4H-SiC, nickel substitutional on silicon (NiSi), 4H, Si(h) site, charge state -2, 2 unpaired electrons, free-carrier scattering neglected, defect concentration 1×10²⁰ cm⁻³, directionally averaged | r2SCAN + T-matrix and Boltzmann transport (remark: this method missed its lab check on dopants that give free carriers; the defect's scattering is probably a little low; leaves out scattering by the defect's spin or reorientation) | LTC at 300 K with a 20 nm boundary MFP 23.9 W m-1 K-1 | LTC at 300 K with a 100 nm boundary MFP 48.3 W m-1 K-1 | LTC at 300 K with a 1000 nm boundary MFP 81.5 W m-1 K-1
zinc-blende ZnSe [F4̄3m, No. 216], gallium substitutional on zinc (GaZn), charge state +1, free-carrier scattering neglected, defect concentration 1 × 10²⁰ cm⁻³ | PBEsol (partly with r2SCAN force constants) + T-matrix and Boltzmann transport (remark: the same calculation in r2SCAN missed its lab check on dopants that give free carriers) | phonon thermal conductivity at 300 K with the defect's mass mismatch but unchanged force constants 18.1 W m-1 K-1
monoclinic HfO₂, arsenic substitutional on oxygen (AsO), O_3c site, defect charge +1, As relaxed to an interstitial-like position next to the vacated site, n_def = 1×10²⁰ cm⁻³, without scattering by free carriers, averaged over x, y and z | r2SCAN + T-matrix and Boltzmann transport (remark: this method missed its lab check on dopants that give free carriers; the defect's scattering is probably a little low; the host's anharmonic force constants fit less well than usual) | LTC at 300 K with a 20 nm boundary MFP 4.34 W m-1 K-1 | LTC at 300 K with a 100 nm boundary MFP 6.13 W m-1 K-1 | LTC at 300 K with a 1000 nm boundary MFP 8.23 W m-1 K-1
cubic BAs [F-43m], interstitial Si, neutral, 1e20 defects/cm³ | r2SCAN + T-matrix and Boltzmann transport (remark: this method missed its lab check; its structure depends on the supercell's size) | LTC at 300 K with a 20 nm boundary MFP 16.0 W m-1 K-1 | LTC at 300 K with a 100 nm boundary MFP 34.3 W m-1 K-1 | LTC at 300 K with a 1000 nm boundary MFP 51.8 W m-1 K-1
GaSb-I, hydrogen substitutional on antimony (HSb), uncharged defect, hydrogen relaxed away from the ideal site, effectively an interstitial with an adjacent vacancy | r2SCAN + T-matrix and Boltzmann transport (remark: this method missed its lab check; rough, as an atom is too loosely held to be harmonic) | κ_lat(300 K) at a defect concentration of 1×10¹⁷ cm⁻³ 35.8 W m-1 K-1 | lattice thermal conductivity at 300 K for a defect concentration of 1 × 10¹⁸ cm⁻³ 32.7 W m-1 K-1 | phonon thermal conductivity at 300 K and a defect density of 1 × 10¹⁹ cm⁻³ 21.8 W m-1 K-1 | lattice thermal conductivity at 300 K for a defect concentration of 1 × 10²⁰ cm⁻³ 8.73 W m-1 K-1
α-Al₂O₃, iron substitutional on aluminum (FeAl), defects with charge +1 and 2 unpaired electrons, no phonon scattering by free carriers, mean over crystal directions | r2SCAN + T-matrix and Boltzmann transport (remark: this method missed its lab check on dopants that give free carriers; the defect's scattering is probably a little low; leaves out scattering by the defect's spin or reorientation; the change in the bonds probably reaches beyond the atoms calculated) | κ_lat(300 K) at a defect concentration of 1×10¹⁷ cm⁻³ 39.5 W m-1 K-1 | lattice thermal conductivity at 300 K for a defect concentration of 1 × 10¹⁸ cm⁻³ 39.5 W m-1 K-1 | phonon thermal conductivity at 300 K and a defect density of 1 × 10¹⁹ cm⁻³ 39.0 W m-1 K-1 | lattice thermal conductivity at 300 K for a defect concentration of 1 × 10²⁰ cm⁻³ 35.5 W m-1 K-1 | phonon heat conductivity for 1 × 10²¹ defects per cubic centimeter at 300 K 23.4 W m-1 K-1
BN [F4̄3m, No. 216], lanthanum substitutional on boron (LaB), charge state +2, free-carrier scattering neglected, defect concentration 1 × 10²⁰ cm⁻³ | HSE06 (partly with r2SCAN force constants) + T-matrix and Boltzmann transport (remark: the same calculation in r2SCAN missed its lab check on dopants that give free carriers; the defect's scattering is probably a little low; from a small supercell, whose images affect the defect strongly) | LTC at 300 K with the defect modelled solely by changes in interatomic force constants 423 W m-1 K-1
w-InN, silicon substitutional on indium (SiIn), +1 charge state, excluding phonon scattering by free carriers, isotropic average | HSE06 (partly with r2SCAN force constants) + T-matrix and Boltzmann transport (remark: the same calculation in r2SCAN missed its lab check on dopants that give free carriers; the defect's scattering is probably a little low) | κ_lat(300 K) at a defect concentration of 1×10¹⁷ cm⁻³ 132 W m-1 K-1 | lattice thermal conductivity at 300 K for a defect concentration of 1 × 10¹⁸ cm⁻³ 129 W m-1 K-1 | phonon thermal conductivity at 300 K and a defect density of 1 × 10¹⁹ cm⁻³ 111 W m-1 K-1 | lattice thermal conductivity at 300 K for a defect concentration of 1 × 10²⁰ cm⁻³ 66.6 W m-1 K-1 | phonon heat conductivity for 1 × 10²¹ defects per cubic centimeter at 300 K 25.6 W m-1 K-1
zinc indium gallium oxide ZnInGaO₄ [R3m, No. 160], rhenium substitutional on indium (ReIn), ordered cell, q = +1, 3 unpaired spins, no phonon-electron scattering, n_def = 1e20 cm⁻³, isotropic average | PBEsol (partly with r2SCAN force constants) + T-matrix and Boltzmann transport (remark: the same calculation in r2SCAN missed its lab check on dopants that give free carriers; leaves out scattering by the defect's spin or reorientation; the real, disordered material conducts heat much less well) | phonon thermal conductivity at 300 K with the defect's mass mismatch but unchanged force constants 21.0 W m-1 K-1
bixbyite In₂O₃, nitrogen at an interstitial site (Nᵢ), q = +3, without phonon-carrier scattering | PBEsol (partly with r2SCAN force constants) + T-matrix and Boltzmann transport (remark: the same calculation in r2SCAN missed its lab check on dopants that give free carriers; the defect's scattering is probably a little low; rough, as an atom is too loosely held to be harmonic) | κ_lat(300 K) at a defect concentration of 1×10¹⁷ cm⁻³ 12.8 W m-1 K-1 | lattice thermal conductivity at 300 K for a defect concentration of 1 × 10¹⁸ cm⁻³ 12.7 W m-1 K-1 | phonon thermal conductivity at 300 K and a defect density of 1 × 10¹⁹ cm⁻³ 12.0 W m-1 K-1 | lattice thermal conductivity at 300 K for a defect concentration of 1 × 10²⁰ cm⁻³ 8.89 W m-1 K-1
corundum-type Ga₂O₃, iron substitutional on gallium (FeGa), 1 × 10^20 defects per cm^3, each with charge +2 and 3 unpaired electrons, no scattering by free carriers, mean over crystal directions | r2SCAN + T-matrix and Boltzmann transport (remark: this method missed its lab check on dopants that give free carriers; leaves out scattering by the defect's spin or reorientation) | phonon thermal conductivity at 300 K with the defect's mass mismatch but unchanged force constants 16.3 W m-1 K-1
cubic GaAs, chromium substitutional on gallium (CrGa), 1×10^20 uncharged defects per cm³, each with 3 unpaired electrons | PBEsol (partly with r2SCAN force constants) + T-matrix and Boltzmann transport (remark: the same calculation in r2SCAN missed its lab check; leaves out scattering by the defect's spin or reorientation; rough, as its electronic state depends on the k-points) | LTC at 300 K with a 20 nm boundary MFP 4.85 W m-1 K-1 | LTC at 300 K with a 100 nm boundary MFP 8.49 W m-1 K-1 | LTC at 300 K with a 1000 nm boundary MFP 11.7 W m-1 K-1
beta-Si₃N₄, carbon at an interstitial site (Cᵢ), direction-averaged, q = -2, n_def = 1e20 cm⁻³, carrier-phonon scattering not included | PBEsol (partly with r2SCAN force constants) + T-matrix and Boltzmann transport (remark: the same calculation in r2SCAN missed its lab check on dopants that give free carriers; the defect's scattering is probably a little low; this method makes the pure crystal's conductivity far too high) | LTC at 300 K with a 20 nm boundary MFP 16.3 W m-1 K-1 | LTC at 300 K with a 100 nm boundary MFP 30.3 W m-1 K-1 | LTC at 300 K with a 1000 nm boundary MFP 50.3 W m-1 K-1
wurtzite ZnO [P63mc], Cu on Zn's site, charge +1, 2 unpaired electrons, no free-carrier scattering, 1e20 defects/cm³ | r2SCAN + T-matrix and Boltzmann transport (remark: this method missed its lab check on dopants that give free carriers; the defect's scattering is probably a little low; leaves out scattering by the defect's spin or reorientation; the change in the bonds probably reaches beyond the atoms calculated; sensitive to a small gap between the defect's levels) | in-plane (⊥ c) lattice thermal conductivity at 300 K 37.3 W m-1 K-1 | c-axis lattice thermal conductivity κL at 300 K 43.4 W m-1 K-1
zinc-blende ZnTe, tin substitutional on zinc (SnZn), neutral, off-site Sn, vacancy–interstitial-like, defect concentration 1×10²⁰ cm⁻³ | r2SCAN + T-matrix and Boltzmann transport (remark: this method missed its lab check) | LTC at 300 K with a 20 nm boundary MFP 2.16 W m-1 K-1 | LTC at 300 K with a 100 nm boundary MFP 3.73 W m-1 K-1 | LTC at 300 K with a 1000 nm boundary MFP 6.15 W m-1 K-1
zinc-blende AlAs [F-43m], Ge on As's site, charge +1, 2 unpaired electrons, no free-carrier scattering, 1e20 defects/cm³ | r2SCAN + T-matrix and Boltzmann transport (remark: this method missed its lab check on dopants that give free carriers; leaves out scattering by the defect's spin or reorientation; rough, as its electronic state depends on the k-points; sensitive to a small gap between the defect's levels) | phonon thermal conductivity at 300 K with the defect's mass mismatch but unchanged force constants 100 W m-1 K-1
wurtzite BeO [P6₃mc, No. 186], nitrogen at an interstitial site (Nᵢ), -1 charge state, excluding phonon scattering by free carriers, isotropic average | PBEsol (partly with r2SCAN force constants) + T-matrix and Boltzmann transport (remark: the same calculation in r2SCAN missed its lab check on dopants that give free carriers; the defect's scattering is probably a little low) | κ_lat(300 K) at a defect concentration of 1×10¹⁷ cm⁻³ 370 W m-1 K-1 | lattice thermal conductivity at 300 K for a defect concentration of 1 × 10¹⁸ cm⁻³ 364 W m-1 K-1 | phonon thermal conductivity at 300 K and a defect density of 1 × 10¹⁹ cm⁻³ 317 W m-1 K-1 | lattice thermal conductivity at 300 K for a defect concentration of 1 × 10²⁰ cm⁻³ 164 W m-1 K-1 | phonon heat conductivity for 1 × 10²¹ defects per cubic centimeter at 300 K 51.5 W m-1 K-1
diamond-cubic Ge [Fd-3m], Cr on Ge's site, neutral, 2 unpaired electrons, 1e20 defects/cm³ | HSE06 (partly with r2SCAN force constants) + T-matrix and Boltzmann transport (remark: the same calculation in r2SCAN missed its lab check; leaves out scattering by the defect's spin or reorientation; from a small supercell, whose images affect the defect strongly) | LTC at 300 K with a 20 nm boundary MFP 6.84 W m-1 K-1 | LTC at 300 K with a 100 nm boundary MFP 12.9 W m-1 K-1 | LTC at 300 K with a 1000 nm boundary MFP 21.2 W m-1 K-1
rock-salt MgO, arsenic at an interstitial site (Asᵢ), q = -1, without phonon-carrier scattering | HSE06 (partly with r2SCAN force constants) + T-matrix and Boltzmann transport (remark: the same calculation in r2SCAN missed its lab check on dopants that give free carriers; the defect's scattering is probably a little low) | κ_lat(300 K) at a defect concentration of 1×10¹⁷ cm⁻³ 54.8 W m-1 K-1 | lattice thermal conductivity at 300 K for a defect concentration of 1 × 10¹⁸ cm⁻³ 54.1 W m-1 K-1 | phonon thermal conductivity at 300 K and a defect density of 1 × 10¹⁹ cm⁻³ 48.7 W m-1 K-1 | lattice thermal conductivity at 300 K for a defect concentration of 1 × 10²⁰ cm⁻³ 28.8 W m-1 K-1 | phonon heat conductivity for 1 × 10²¹ defects per cubic centimeter at 300 K 9.56 W m-1 K-1